Simulation summary

Task: estimate the r2SCAN result for a neutral Co vacancy (site 5 of 5) in IrCo14Ni [P4/mmm] (32-atom cell, from the pure elements).
Answer: formation energy 1.78 eV

Task: estimate the PBEsol result for a neutral C vacancy (site 1 of 5) in Si$_7$C$_5$ [Pm] (Si-rich limit, 48-atom supercell).
Answer: formation energy 1.82 eV

Task: estimate the SG4 result for a neutral Si vacancy (next to 1 Mo, 1 Nb, 5 Si and 3 W) in Nb$_2$WMoSi$_8$ [Cmm2] (pure-element reservoirs, 36-atom supercell) (remark: doubtful: it includes the strain energy of another functional's geometry).
Answer: formation energy 3.65 eV

Q: What does BLYP give for a neutral O vacancy (site 3 of 3) in CaSnAs$_2$O$_8$ [C2/m] (pure-element reservoirs, 48-atom supercell) (remark: doubtful: it includes the strain energy of another functional's geometry)?
A: The formation energy is 2.36 eV.